DFT results

In-Ga-O in the amorphous phase (In:Ga at. ratio 1:5), Ga atom (with a share of the trapped electrons; neighbours O at 1.87, 1.88 and 1.91 Å; nearest metal Ga at 2.38 Å; 4.16 Å from the defect) at interstitial H (charge -1; as a hydroxyl; nearest metals Ga at 2.6 Å, Ga at 2.6 Å, Ga at 2.8 Å, Ga at 2.8 Å and In at 3.0 Å) by r2SCAN meta-GGA (remark: a learned potential made the glass; the structure isn't a minimum in HSE06; metals trap two of the electrons, and in HSE06 such forms are almost never as stable as charge +1; includes a lasting rearrangement of the glass) -> defect-induced increase in the s-electron population of the atom's sphere 0.12
a-InGaZnO (In:Ga:Zn = 10:1:1), Ga atom (with a share of the trapped electrons; neighbours O at 1.84, 1.88 and 1.94 Å; nearest metal In at 2.90 Å; 1.72 Å from the defect) at an O vacancy (charge 0; the missing O was bonded to 3 In and 1 Ga; nearest metals Ga at 1.7 Å, In at 1.9 Å, In at 2.4 Å, In at 2.9 Å and In at 3.5 Å) by r2SCAN meta-GGA (remark: a learned potential made the glass) -> defect-induced increase in the s-electron population of the atom's sphere 0.08
a-InGaZnO (In:Ga:Zn = 2:3:1), Ga atom (with a share of the trapped electrons; neighbours O at 1.87, 1.89 and 1.91 Å; nearest metal In at 2.62 Å; 1.72 Å from the defect) at an O vacancy holding one H (charge -1; as H on metal; the missing O was bonded to 1 In and 2 Ga; nearest metals Ga at 1.7 Å, In at 1.8 Å, Ga at 2.1 Å, Ga at 3.0 Å and Ga at 3.5 Å) by r2SCAN meta-GGA (remark: a learned potential made the glass; the structure isn't a minimum in HSE06; metals trap two of the electrons, and in HSE06 such forms are almost never as stable as charge +1; includes a lasting rearrangement of the glass) -> defect-induced increase in the s-electron population of the atom's sphere 0.09
a-InGaZnO (In:Ga:Zn = 3:2:1), In atom (with a share of the trapped electrons; neighbours O at 2.08, 2.13 and 2.18 Å; nearest metal In at 2.95 Å; 4.0 Å from the defect) at an O vacancy holding one H (charge -1; as H on metal; the missing O was bonded to 2 In, 1 Ga and 1 Zn; nearest metals Ga at 1.9 Å, Zn at 2.1 Å, In at 2.2 Å, In at 2.4 Å and In at 3.6 Å) by r2SCAN meta-GGA (remark: a learned potential made the glass; it may ionize in a larger cell; metals trap two of the electrons, and in HSE06 such forms are almost never as stable as charge +1) -> defect-induced increase in the s-electron population of the atom's sphere 0.17
amorphous In-Zn oxide (In:Zn = 2:1), In atom (with a share of the trapped electrons; neighbours O at 2.12, 2.15, 2.18 and 2.20 Å; nearest metal In at 2.77 Å; 4.55 Å from the defect) at interstitial H (charge -1; as a hydroxyl; nearest metals In at 2.5 Å, Zn at 2.5 Å, In at 2.6 Å, In at 2.7 Å and In at 3.0 Å) by r2SCAN meta-GGA (remark: a learned potential made the glass; it may ionize in a larger cell; metals trap two of the electrons, and in HSE06 such forms are almost never as stable as charge +1) -> defect-induced increase in the s-electron population of the atom's sphere 0.10
am-InGaZnO4, Ga atom (with a share of the trapped electrons; neighbours O at 1.85, 1.93 and 1.94 Å; nearest metal Zn at 2.40 Å; 1.7 Å from the defect) at an O vacancy holding one H (charge -1; as H on metal; the missing O was bonded to 1 In, 1 Ga and 1 Zn; nearest metals Ga at 1.7 Å, Zn at 1.7 Å, In at 2.4 Å, Ga at 2.6 Å and In at 2.9 Å) by r2SCAN meta-GGA (remark: a learned potential made the glass; it may ionize in a larger cell; metals trap two of the electrons, and in HSE06 such forms are almost never as stable as charge +1) -> defect-induced increase in the s-electron population of the atom's sphere 0.13
amorphous In-Ga-Zn oxide (In:Ga:Zn = 1:2:1), Ga atom (with a share of the trapped electrons; neighbours O at 1.85, 1.85 and 1.95 Å; nearest metal In at 2.71 Å; 2.54 Å from the defect) at an O vacancy holding one H (charge -1; as H on metal; the missing O was bonded to 1 In and 2 Ga; nearest metals Ga at 1.9 Å, In at 2.0 Å, Ga at 2.5 Å, Zn at 2.7 Å and In at 3.1 Å) by r2SCAN meta-GGA (remark: a learned potential made the glass; metals trap two of the electrons, and in HSE06 such forms are almost never as stable as charge +1; includes a lasting rearrangement of the glass) -> defect-induced increase in the s-electron population of the atom's sphere 0.07
In-Zn-O in the amorphous phase (In:Zn at. ratio 5:1), In atom (with a share of the trapped electrons; neighbours O at 2.19, 2.24, 2.40 and 2.50 Å; nearest metal Zn at 2.62 Å; 1.8 Å from the defect) at an O vacancy with one H 2.8 Å away (charge -1; as H on metal; the missing O was bonded to 2 In and 1 Zn; the metals nearest to the vacant site are In at 1.8 Å, Zn at 1.9 Å, In at 2.5 Å, Zn at 2.7 Å and In at 3.6 Å) by r2SCAN meta-GGA (remark: a learned potential made the glass; it may ionize in a larger cell; metals trap two of the electrons, and in HSE06 such forms are almost never as stable as charge +1) -> defect-induced increase in the s-electron population of the atom's sphere 0.20
a-InGaZnO (In:Ga:Zn = 2:1:3), In atom (with a share of the trapped electrons; neighbours O at 2.12, 2.37, 2.39, 2.40 and 2.50 Å; nearest metal Zn at 2.70 Å; 2.66 Å from the defect) at interstitial H (charge -1; as a hydroxyl; nearest metals Zn at 2.5 Å, Zn at 2.5 Å, In at 2.7 Å, Ga at 2.7 Å and Zn at 3.2 Å) by r2SCAN meta-GGA (remark: a learned potential made the glass; it may ionize in a larger cell; metals trap two of the electrons, and in HSE06 such forms are almost never as stable as charge +1) -> defect-induced increase in the s-electron population of the atom's sphere 0.15
a-InGaZnO (In:Ga:Zn = 5:1:3), In atom (with a share of the trapped electrons; neighbours O at 2.15, 2.26, 2.27, 2.31 and 2.49 Å; nearest metal Zn at 2.87 Å; 2.91 Å from the defect) at interstitial H (charge -1; as a hydroxyl; nearest metals Zn at 2.3 Å, Zn at 2.4 Å, In at 2.5 Å, Zn at 2.7 Å and Ga at 2.8 Å) by r2SCAN meta-GGA (remark: a learned potential made the glass; the structure isn't a minimum in HSE06; it may ionize in a larger cell; metals trap two of the electrons, and in HSE06 such forms are almost never as stable as charge +1; includes a lasting rearrangement of the glass) -> defect-induced increase in the s-electron population of the atom's sphere 0.09
Ga-Zn-O in the amorphous phase (Ga:Zn at. ratio 2:1), Ga atom (with a share of the trapped electrons; neighbours O at 1.87, 1.92 and 1.98 Å; nearest metal Ga at 2.56 Å; 1.45 Å from the defect) at an O vacancy (charge 0; the missing O was bonded to 2 Ga and 1 Zn; nearest metals Ga at 1.4 Å, Ga at 1.6 Å, Zn at 2.4 Å, Ga at 3.1 Å and Ga at 3.3 Å) by r2SCAN meta-GGA (remark: a learned potential made the glass) -> defect-induced increase in the s-electron population of the atom's sphere 0.09
Ga-Zn-O in the amorphous phase (Ga:Zn at. ratio 1:5), Zn atom (with a share of the trapped electrons; neighbours O at 2.03, 2.04 and 2.13 Å; nearest metal Zn at 2.61 Å; 2.01 Å from the defect) at an O vacancy holding one H (charge -1; as H on metal; the missing O was bonded to 4 Zn; nearest metals Zn at 1.9 Å, Zn at 2.0 Å, Zn at 2.1 Å, Zn at 2.2 Å and Zn at 3.4 Å) by r2SCAN meta-GGA (remark: a learned potential made the glass; it may ionize in a larger cell; metals trap two of the electrons, and in HSE06 such forms are almost never as stable as charge +1) -> defect-induced increase in the s-electron population of the atom's sphere 0.10
Ga-Zn-O in the amorphous phase (Ga:Zn at. ratio 1:1), Ga atom (with a share of the trapped electrons; neighbours O at 1.90, 1.91 and 2.09 Å; nearest metal Zn at 2.52 Å; 1.62 Å from the defect) at an O vacancy (charge 0; the missing O was bonded to 2 Ga and 1 Zn; nearest metals Zn at 1.5 Å, Ga at 1.6 Å, Ga at 2.5 Å, Zn at 3.0 Å and Ga at 3.3 Å) by r2SCAN meta-GGA (remark: a learned potential made the glass) -> defect-induced increase in the s-electron population of the atom's sphere 0.13
a-InGaZnO (In:Ga:Zn = 2:1:1), In atom (with a share of the trapped electrons; neighbours O at 2.18, 2.22, 2.24 and 2.34 Å; nearest metal In at 2.88 Å; 2.0 Å from the defect) at an O vacancy holding one H (charge -1; as H on metal; the missing O was bonded to 3 In and 1 Zn; nearest metals Zn at 1.7 Å, In at 1.9 Å, In at 2.0 Å, In at 2.4 Å and Ga at 3.7 Å) by r2SCAN meta-GGA (remark: a learned potential made the glass; it may ionize in a larger cell; metals trap two of the electrons, and in HSE06 such forms are almost never as stable as charge +1) -> defect-induced increase in the s-electron population of the atom's sphere 0.19
In-Ga-O in the amorphous phase (In:Ga at. ratio 2:1), In atom (with a share of the trapped electrons; neighbours O at 2.07, 2.17, 2.21 and 2.59 Å; nearest metal In at 2.76 Å; 4.67 Å from the defect) at interstitial H (charge -1; as a hydroxyl; nearest metals Ga at 2.5 Å, In at 2.5 Å, In at 2.9 Å, In at 2.9 Å and Ga at 2.9 Å) by r2SCAN meta-GGA (remark: a learned potential made the glass; metals trap two of the electrons, and in HSE06 such forms are almost never as stable as charge +1; includes a lasting rearrangement of the glass) -> defect-induced increase in the s-electron population of the atom's sphere 0.15
amorphous In-Ga-Zn oxide (In:Ga:Zn = 2:1:2), In atom (with a share of the trapped electrons; neighbours O at 2.15, 2.18, 2.26, 2.28 and 2.41 Å; nearest metal In at 2.98 Å; 2.29 Å from the defect) at an O vacancy holding one H (charge -1; as H on metal; the missing O was bonded to 3 In and 1 Zn; nearest metals In at 1.8 Å, In at 2.2 Å, Zn at 2.2 Å, In at 2.3 Å and Zn at 3.7 Å) by r2SCAN meta-GGA (remark: a learned potential made the glass; it may ionize in a larger cell; metals trap two of the electrons, and in HSE06 such forms are almost never as stable as charge +1) -> defect-induced increase in the s-electron population of the atom's sphere 0.08
a-InGaZnO (In:Ga:Zn = 1:1:4), In atom (with a share of the trapped electrons; neighbours O at 2.14, 2.22, 2.23 and 2.26 Å; nearest metal Zn at 2.63 Å; 4.28 Å from the defect) at interstitial H (charge -1; as a hydroxyl; nearest metals Zn at 2.3 Å, Zn at 2.7 Å, Zn at 2.7 Å, Ga at 2.8 Å and In at 2.8 Å) by r2SCAN meta-GGA (remark: a learned potential made the glass; metals trap two of the electrons, and in HSE06 such forms are almost never as stable as charge +1; includes a lasting rearrangement of the glass) -> defect-induced increase in the s-electron population of the atom's sphere 0.13
amorphous Ga-Zn oxide (Ga:Zn = 5:1), Ga atom (with a share of the trapped electrons; neighbours O at 1.92, 1.93 and 1.99 Å; nearest metal Ga at 2.53 Å; 1.47 Å from the defect) at an O vacancy (charge 0; the missing O was bonded to 3 Ga; nearest metals Ga at 1.5 Å, Ga at 1.6 Å, Ga at 2.3 Å, Ga at 3.4 Å and Ga at 3.4 Å) by r2SCAN meta-GGA (remark: a learned potential made the glass) -> defect-induced increase in the s-electron population of the atom's sphere 0.13
a-InGaZnO (In:Ga:Zn = 4:2:3), In atom (with a share of the trapped electrons; neighbours O at 2.08, 2.15 and 2.16 Å; nearest metal In at 2.83 Å; 4.87 Å from the defect) at interstitial H (charge -1; as a hydroxyl; nearest metals Zn at 2.4 Å, In at 2.7 Å, In at 2.8 Å, In at 2.8 Å and Ga at 3.4 Å) by r2SCAN meta-GGA (remark: a learned potential made the glass; it may ionize in a larger cell; metals trap two of the electrons, and in HSE06 such forms are almost never as stable as charge +1; includes a lasting rearrangement of the glass) -> defect-induced increase in the s-electron population of the atom's sphere 0.18